Computed values

According to ωB97M-V/SMD//B3LYP-D4, the aqueous oxidation of the Si-H bond of Si(GeH3)(SiH3)2-H (a cluster model of SiGe) by peracetic acid (3 further explicit waters, etchant at 1 mol/L, one-step oxidation) (remark: this method missed its lab check; B3LYP-D4 and ωB97M-V disagree, so the saddle may be misplaced; probably too high, as this functional overestimates saddles with a long O-O bond) has a ΔE‡_elec(gas) contribution to ΔG‡ (25 °C) of 116.2 kJ mol⁻¹, a continuum solvation contribution to ΔG‡ at 25 °C of -20.6 kJ mol⁻¹, a contribution of the zero-point energy change to the free energy of activation at 25 °C of -3.7 kJ mol⁻¹, a thermal correction to ΔH‡ at 25 °C (ZPE not included) of 2.2 kJ mol⁻¹ and a -TΔS term in the Gibbs free energy barrier at 25 °C of 49.9 kJ mol⁻¹.

At the ωB97M-V/SMD//B3LYP-D4 level, the aqueous cleavage of the Si-O bond of Si(OH)3-OB(OH)3⁻ (a cluster model of borosilicate glass) by water (helped by H3PO4) (3 further explicit waters, etchant at 1 mol/L, associative path) (remark: this method missed its lab check) shows a ΔE‡_elec(gas) contribution to ΔG‡ (25 °C) of 154.2 kJ mol⁻¹, a continuum solvation contribution to ΔG‡ at 25 °C of -75.8 kJ mol⁻¹, a contribution of the zero-point energy change to the free energy of activation at 25 °C of -6.9 kJ mol⁻¹, a thermal correction to ΔH‡ at 25 °C (ZPE not included) of -3.5 kJ mol⁻¹ and a -TΔS term in the Gibbs free energy barrier at 25 °C of 6.8 kJ mol⁻¹.

According to ωB97M-V/SMD//B3LYP-D4, the aqueous oxidation of the Ge-Si bond of GeH2(SiH3)-SiH3 (a cluster model of SiGe) by H2O2 with HCl (3 further explicit waters, etchant at 1 mol/L, its parts already together, one-step oxidation) (remark: this method missed its lab check; ωB97M-V's barriers for Ge and SiGe are far above those from measured etch rates) has a ΔE‡_elec(gas) contribution to ΔG‡ (25 °C) of 78.3 kJ mol⁻¹, a continuum solvation contribution to ΔG‡ at 25 °C of 13.2 kJ mol⁻¹, a contribution of the zero-point energy change to the free energy of activation at 25 °C of -2.3 kJ mol⁻¹, a thermal correction to ΔH‡ at 25 °C (ZPE not included) of 0.9 kJ mol⁻¹ and a -TΔS term in the Gibbs free energy barrier at 25 °C of 50.6 kJ mol⁻¹.

At the ωB97M-V/SMD//B3LYP-D4 level, Si–N bond cleavage by aqueous H2F3⁻ in the silicon nitride cluster model Si(NH2)3-NH2 (associative pathway, 3 additional explicit waters, etchant concentration 1 mol/L) (remark: this method missed its lab check; ωB97M-V's Si-N barriers are far below those from measured etch rates) shows a ΔE‡_elec(gas) contribution to ΔG‡ (25 °C) of 50.8 kJ mol⁻¹, a continuum solvation contribution to ΔG‡ at 25 °C of -13.5 kJ mol⁻¹, a contribution of the zero-point energy change to the free energy of activation at 25 °C of -12.3 kJ mol⁻¹, a thermal correction to ΔH‡ at 25 °C (ZPE not included) of 3.1 kJ mol⁻¹ and a -TΔS term in the Gibbs free energy barrier at 25 °C of -7.3 kJ mol⁻¹.

According to ωB97M-V/SMD//B3LYP-D4, acid hydrolysis of the B–O bond in the B2O3 cluster model B(OH)2-OB(OH)2 by aqueous H3O⁺ (associative pathway, 3 additional explicit waters, etchant concentration 1 mol/L) (remark: this method missed its lab check; probably too high, as the hydronium must stay beside the bond) has a ΔE‡_elec(gas) contribution to ΔG‡ (25 °C) of -15.9 kJ mol⁻¹, a continuum solvation contribution to ΔG‡ at 25 °C of 6.5 kJ mol⁻¹, a contribution of the zero-point energy change to the free energy of activation at 25 °C of 12.6 kJ mol⁻¹, a thermal correction to ΔH‡ at 25 °C (ZPE not included) of -5.2 kJ mol⁻¹ and a -TΔS term in the Gibbs free energy barrier at 25 °C of 64.3 kJ mol⁻¹.

According to ωB97M-V/SMD//B3LYP-D4, the Si-O bond-breaking step in wet etching of low-k OSG (modeled by the Si(CH3)3-OH cluster) by HF plus H3O⁺ in water (1 M pre-complexed etchant, +3 explicit H2O, direct reaction, no adduct formed) (remark: this method missed its lab check) has a ΔE‡_elec(gas) contribution to ΔG‡ (25 °C) of -51.7 kJ mol⁻¹, a continuum solvation contribution to ΔG‡ at 25 °C of 45.7 kJ mol⁻¹, a contribution of the zero-point energy change to the free energy of activation at 25 °C of 9.2 kJ mol⁻¹, a thermal correction to ΔH‡ at 25 °C (ZPE not included) of 2.1 kJ mol⁻¹ and a -TΔS term in the Gibbs free energy barrier at 25 °C of 48.1 kJ mol⁻¹.

According to ωB97M-V/SMD//B3LYP-D4, the aqueous cleavage of the Si-O bond of Si(OH)3-OB(OH)3⁻ (a cluster model of borosilicate glass) by water (associative pathway in pure water, 3 extra explicit H2O) (remark: this method missed its lab check) has a ΔE‡_elec(gas) contribution to ΔG‡ (25 °C) of 99.3 kJ mol⁻¹, a continuum solvation contribution to ΔG‡ at 25 °C of -2.0 kJ mol⁻¹, a contribution of the zero-point energy change to the free energy of activation at 25 °C of -3.0 kJ mol⁻¹, a thermal correction to ΔH‡ at 25 °C (ZPE not included) of -9.2 kJ mol⁻¹ and a -TΔS term in the Gibbs free energy barrier at 25 °C of 20.5 kJ mol⁻¹.

At the ωB97M-V/SMD//B3LYP-D4 level, the aqueous oxidation of the Si-H bond of SiH(SiH3)2-H (a cluster model of silicon) by H2O2 with HF (3 more explicit waters, c(etchant) = 1 mol/L, etchant preassembled, oxidation in one step) (remark: this method missed its lab check; B3LYP-D4 and ωB97M-V disagree, so the saddle may be misplaced; probably too high, as this functional overestimates saddles with a long O-O bond) shows a ΔE‡_elec(gas) contribution to ΔG‡ (25 °C) of 111.7 kJ mol⁻¹, a continuum solvation contribution to ΔG‡ at 25 °C of 18.3 kJ mol⁻¹, a contribution of the zero-point energy change to the free energy of activation at 25 °C of -9.3 kJ mol⁻¹, a thermal correction to ΔH‡ at 25 °C (ZPE not included) of 3.5 kJ mol⁻¹ and a -TΔS term in the Gibbs free energy barrier at 25 °C of 41.8 kJ mol⁻¹.

At the ωB97M-V/SMD//B3LYP-D4 level, the aqueous cleavage of the Si-O bond of Si(OH)2(O⁻)-OSiH3 (a cluster model of SiO2 in an alkali) by OH⁻ (3 further explicit waters, etchant at 1 mol/L, associative path) (remark: this method missed its lab check; continuum solvation is poor at so high a charge) shows a ΔE‡_elec(gas) contribution to ΔG‡ (25 °C) of 181.7 kJ mol⁻¹, a continuum solvation contribution to ΔG‡ at 25 °C of -198.4 kJ mol⁻¹, a contribution of the zero-point energy change to the free energy of activation at 25 °C of 12.8 kJ mol⁻¹, a thermal correction to ΔH‡ at 25 °C (ZPE not included) of -3.8 kJ mol⁻¹ and a -TΔS term in the Gibbs free energy barrier at 25 °C of 61.1 kJ mol⁻¹.

At the ωB97M-V/SMD//B3LYP-D4 level, the aqueous cleavage of the Si-N bond of SiF3-NHSiH3 (a cluster model of silicon nitride) by OH⁻ with N(CH3)4⁺ (3 further explicit waters, etchant at 1 mol/L, its parts already together, associative path) (remark: this method missed its lab check; ωB97M-V's Si-N barriers are far below those from measured etch rates) shows a ΔE‡_elec(gas) contribution to ΔG‡ (25 °C) of 20.7 kJ mol⁻¹, a continuum solvation contribution to ΔG‡ at 25 °C of 51.4 kJ mol⁻¹, a contribution of the zero-point energy change to the free energy of activation at 25 °C of -10.5 kJ mol⁻¹, a thermal correction to ΔH‡ at 25 °C (ZPE not included) of -3.2 kJ mol⁻¹ and a -TΔS term in the Gibbs free energy barrier at 25 °C of 4.9 kJ mol⁻¹.

According to ωB97M-V/SMD//B3LYP-D4, H2F3⁻-induced splitting of Si(GeH3)(OH)2-GeH3 (SiGe model cluster) at its Si–Ge bond under aqueous conditions (associative pathway, 3 additional explicit waters, etchant concentration 1 mol/L) (remark: this method missed its lab check; ωB97M-V's barriers for Ge and SiGe are far above those from measured etch rates) has a ΔE‡_elec(gas) contribution to ΔG‡ (25 °C) of -64.7 kJ mol⁻¹, a continuum solvation contribution to ΔG‡ at 25 °C of 47.3 kJ mol⁻¹, a contribution of the zero-point energy change to the free energy of activation at 25 °C of 7.7 kJ mol⁻¹, a thermal correction to ΔH‡ at 25 °C (ZPE not included) of 1.7 kJ mol⁻¹ and a -TΔS term in the Gibbs free energy barrier at 25 °C of 51.6 kJ mol⁻¹.

At the ωB97M-V/SMD//B3LYP-D4 level, the cleavage of the Si–N bond of Si(OH)2-NH in cyclic Si(OH)2NH(SiH2NH)2, a cluster model for silicon nitride, by aqueous OH⁻ (associative pathway, 3 additional explicit waters, etchant concentration 1 mol/L) (remark: this method missed its lab check; ωB97M-V's Si-N barriers are far below those from measured etch rates) shows a ΔE‡_elec(gas) contribution to ΔG‡ (25 °C) of 36.5 kJ mol⁻¹, a continuum solvation contribution to ΔG‡ at 25 °C of 21.2 kJ mol⁻¹, a contribution of the zero-point energy change to the free energy of activation at 25 °C of -6.7 kJ mol⁻¹, a thermal correction to ΔH‡ at 25 °C (ZPE not included) of -3.4 kJ mol⁻¹ and a -TΔS term in the Gibbs free energy barrier at 25 °C of 6.1 kJ mol⁻¹.

At the ωB97M-V/SMD//B3LYP-D4 level, the aqueous oxidation of the Si-Si bond of Si(SiH3)(CH3)(OH)-SiH3 (a cluster model of silicon with carbon) by HO2⁻ (with 3 extra water molecules treated explicitly, 1 mol L⁻¹ etchant, oxidation via a multistep mechanism) (remark: this method missed its lab check) shows a ΔE‡_elec(gas) contribution to ΔG‡ (25 °C) of 27.8 kJ mol⁻¹, a continuum solvation contribution to ΔG‡ at 25 °C of 0.6 kJ mol⁻¹, a contribution of the zero-point energy change to the free energy of activation at 25 °C of 1.1 kJ mol⁻¹, a thermal correction to ΔH‡ at 25 °C (ZPE not included) of -3.0 kJ mol⁻¹ and a -TΔS term in the Gibbs free energy barrier at 25 °C of 9.1 kJ mol⁻¹.

At the ωB97M-V/SMD//B3LYP-D4 level, the wet chemical oxidation of the Si-Si bond of Si(OH)2F-SiH3 (Si cluster model) with aqueous H2O2 (with 3 extra water molecules treated explicitly, 1 mol L⁻¹ etchant, oxidation via a multistep mechanism) (remark: this method missed its lab check) shows a ΔE‡_elec(gas) contribution to ΔG‡ (25 °C) of 3.0 kJ mol⁻¹, a continuum solvation contribution to ΔG‡ at 25 °C of 20.6 kJ mol⁻¹, a contribution of the zero-point energy change to the free energy of activation at 25 °C of 3.7 kJ mol⁻¹, a thermal correction to ΔH‡ at 25 °C (ZPE not included) of -3.2 kJ mol⁻¹ and a -TΔS term in the Gibbs free energy barrier at 25 °C of 58.1 kJ mol⁻¹.

At the ωB97M-V/SMD//B3LYP-D4 level, acid hydrolysis of the Sn–O bond in the SnO2 cluster model Sn(OH)3-OSn(OH)3 by aqueous H3O⁺ (1 further explicit water, etchant at 1 mol/L, hydrolysis) (remark: this method missed its lab check; the metal has fewer neighbors than in many solids, so may react far more easily than its film; the metal may hold too few waters; with so few waters the separated reactants lie too high, so the etchant seems too reactive; ωB97M-V's barriers on metals are below measured ones; forms with a further bridge, which can be much lower, were left out) shows a ΔE‡_elec(gas) contribution to ΔG‡ (25 °C) of 103.7 kJ mol⁻¹, a continuum solvation contribution to ΔG‡ at 25 °C of -72.5 kJ mol⁻¹, a contribution of the zero-point energy change to the free energy of activation at 25 °C of 2.8 kJ mol⁻¹, a thermal correction to ΔH‡ at 25 °C (ZPE not included) of -1.3 kJ mol⁻¹ and a -TΔS term in the Gibbs free energy barrier at 25 °C of 2.1 kJ mol⁻¹.

According to ωB97M-V/SMD//B3LYP-D4, Si–N bond cleavage by H2O, aided by H2PO4⁻(aq), in the Si(NH2)3-NHSiH3 cluster model of silicon nitride (associative pathway, 3 additional explicit waters, etchant concentration 1 mol/L) (remark: this method missed its lab check; another path, with a much lower barrier, may be taken instead; ωB97M-V's Si-N barriers are far below those from measured etch rates) has a ΔE‡_elec(gas) contribution to ΔG‡ (25 °C) of 143.6 kJ mol⁻¹, a continuum solvation contribution to ΔG‡ at 25 °C of -168.3 kJ mol⁻¹, a contribution of the zero-point energy change to the free energy of activation at 25 °C of 10.1 kJ mol⁻¹, a thermal correction to ΔH‡ at 25 °C (ZPE not included) of 0.5 kJ mol⁻¹ and a -TΔS term in the Gibbs free energy barrier at 25 °C of 49.9 kJ mol⁻¹.

According to ωB97M-V/SMD//B3LYP-D4, Si–N bond cleavage by aqueous HF2⁻ in the silicon nitride cluster model Si(OH)3-N(SiH3)2 (associative pathway, 3 additional explicit waters, etchant concentration 1 mol/L) (remark: this method missed its lab check; ωB97M-V's Si-N barriers are far below those from measured etch rates) has a ΔE‡_elec(gas) contribution to ΔG‡ (25 °C) of -86.6 kJ mol⁻¹, a continuum solvation contribution to ΔG‡ at 25 °C of 70.7 kJ mol⁻¹, a contribution of the zero-point energy change to the free energy of activation at 25 °C of 17.1 kJ mol⁻¹, a thermal correction to ΔH‡ at 25 °C (ZPE not included) of -7.7 kJ mol⁻¹ and a -TΔS term in the Gibbs free energy barrier at 25 °C of 72.5 kJ mol⁻¹.

At the ωB97M-V/SMD//B3LYP-D4 level, H3PO4-mediated Si–O bond scission in the SiO2 model cluster Si(OH)3-OSi(OH)3 in water (associative pathway, 3 additional explicit waters, etchant concentration 1 mol/L) (remark: this method missed its lab check) shows a ΔE‡_elec(gas) contribution to ΔG‡ (25 °C) of -73.1 kJ mol⁻¹, a continuum solvation contribution to ΔG‡ at 25 °C of 69.4 kJ mol⁻¹, a contribution of the zero-point energy change to the free energy of activation at 25 °C of 15.0 kJ mol⁻¹, a thermal correction to ΔH‡ at 25 °C (ZPE not included) of -4.8 kJ mol⁻¹ and a -TΔS term in the Gibbs free energy barrier at 25 °C of 68.1 kJ mol⁻¹.

At the ωB97M-V/SMD//B3LYP-D4 level, NH2O⁻-induced splitting of Si(OH)F2-OSiH3 (SiO2 model cluster) at its Si–O bond under aqueous conditions (associative pathway, 3 additional explicit waters, etchant concentration 1 mol/L) (remark: this method missed its lab check) shows a ΔE‡_elec(gas) contribution to ΔG‡ (25 °C) of 118.9 kJ mol⁻¹, a continuum solvation contribution to ΔG‡ at 25 °C of -40.4 kJ mol⁻¹, a contribution of the zero-point energy change to the free energy of activation at 25 °C of -6.7 kJ mol⁻¹, a thermal correction to ΔH‡ at 25 °C (ZPE not included) of -1.8 kJ mol⁻¹ and a -TΔS term in the Gibbs free energy barrier at 25 °C of 4.2 kJ mol⁻¹.

According to ωB97M-V/SMD//B3LYP-D4, the aqueous-phase oxidation of Si(OH)3-GeH3 (a model cluster for SiGe) with H2O2 at the Si-Ge bond (with 3 extra water molecules treated explicitly, 1 mol L⁻¹ etchant, oxidation via a multistep mechanism) (remark: this method missed its lab check; ωB97M-V's barriers for Ge and SiGe are far above those from measured etch rates) has a ΔE‡_elec(gas) contribution to ΔG‡ (25 °C) of -34.1 kJ mol⁻¹, a continuum solvation contribution to ΔG‡ at 25 °C of 65.7 kJ mol⁻¹, a contribution of the zero-point energy change to the free energy of activation at 25 °C of 6.1 kJ mol⁻¹, a thermal correction to ΔH‡ at 25 °C (ZPE not included) of -5.3 kJ mol⁻¹ and a -TΔS term in the Gibbs free energy barrier at 25 °C of 63.5 kJ mol⁻¹.

According to ωB97M-V/SMD//B3LYP-D4, the aqueous oxidation of the Si-C bond of Si(OH)3-CH2SiH3 (a cluster model of SiC or SiCO) by H2O2 with F⁻ (+3 explicit H2O, [preassociated etchant] = 1 M, stepwise oxidation) (remark: this method missed its lab check) has a ΔE‡_elec(gas) contribution to ΔG‡ (25 °C) of 11.7 kJ mol⁻¹, a continuum solvation contribution to ΔG‡ at 25 °C of 83.4 kJ mol⁻¹, a contribution of the zero-point energy change to the free energy of activation at 25 °C of 4.0 kJ mol⁻¹, a thermal correction to ΔH‡ at 25 °C (ZPE not included) of -3.3 kJ mol⁻¹ and a -TΔS term in the Gibbs free energy barrier at 25 °C of 61.0 kJ mol⁻¹.

At the ωB97M-V/SMD//B3LYP-D4 level, Si–N bond cleavage by aqueous OH⁻ in the silicon nitride cluster model Si(OH)3-NH2 (associative pathway, 3 additional explicit waters, etchant concentration 1 mol/L) (remark: this method missed its lab check; ωB97M-V's Si-N barriers are far below those from measured etch rates) shows a ΔE‡_elec(gas) contribution to ΔG‡ (25 °C) of 76.9 kJ mol⁻¹, a continuum solvation contribution to ΔG‡ at 25 °C of -19.9 kJ mol⁻¹, a contribution of the zero-point energy change to the free energy of activation at 25 °C of -8.2 kJ mol⁻¹, a thermal correction to ΔH‡ at 25 °C (ZPE not included) of 1.3 kJ mol⁻¹ and a -TΔS term in the Gibbs free energy barrier at 25 °C of -3.4 kJ mol⁻¹.

At the ωB97M-V/SMD//B3LYP-D4 level, the aqueous oxidation of the Si-Ge bond of SiHF2-GeH3 (a cluster model of SiGe) by H2O2 (3 further explicit waters, etchant at 1 mol/L, multistep oxidation) (remark: this method missed its lab check; ωB97M-V's barriers for Ge and SiGe are far above those from measured etch rates) shows a ΔE‡_elec(gas) contribution to ΔG‡ (25 °C) of -23.9 kJ mol⁻¹, a continuum solvation contribution to ΔG‡ at 25 °C of 32.4 kJ mol⁻¹, a contribution of the zero-point energy change to the free energy of activation at 25 °C of 0.4 kJ mol⁻¹, a thermal correction to ΔH‡ at 25 °C (ZPE not included) of -1.5 kJ mol⁻¹ and a -TΔS term in the Gibbs free energy barrier at 25 °C of 54.7 kJ mol⁻¹.

According to ωB97M-V/SMD//B3LYP-D4, neutral Si–Sn bond hydrolysis in SiH3–SnH3 (SiGeSn cluster model) in water (model with 3 extra explicit waters, reacting directly in pure water without forming an adduct) (remark: this method missed its lab check) has a ΔE‡_elec(gas) contribution to ΔG‡ (25 °C) of 207.5 kJ mol⁻¹, a continuum solvation contribution to ΔG‡ at 25 °C of -156.9 kJ mol⁻¹, a contribution of the zero-point energy change to the free energy of activation at 25 °C of -6.7 kJ mol⁻¹, a thermal correction to ΔH‡ at 25 °C (ZPE not included) of 1.9 kJ mol⁻¹ and a -TΔS term in the Gibbs free energy barrier at 25 °C of 30.6 kJ mol⁻¹.

According to ωB97M-V/SMD//B3LYP-D4, In–N bond rupture by aqueous HCl attack on the [In(OH)3–NH2]⁻ cluster used to model InN in alkali (3 additional explicit water molecules, 1 M preassociated etchant, incoming ligand binds to the metal first) (remark: this method missed its lab check; the metal has fewer neighbors than in many solids, so may react far more easily than its film; the metal may hold too few waters; ωB97M-V's barriers on metals are below measured ones) has a ΔE‡_elec(gas) contribution to ΔG‡ (25 °C) of 29.6 kJ mol⁻¹, a continuum solvation contribution to ΔG‡ at 25 °C of 11.9 kJ mol⁻¹, a contribution of the zero-point energy change to the free energy of activation at 25 °C of -3.7 kJ mol⁻¹, a thermal correction to ΔH‡ at 25 °C (ZPE not included) of -0.6 kJ mol⁻¹ and a -TΔS term in the Gibbs free energy barrier at 25 °C of 0.6 kJ mol⁻¹.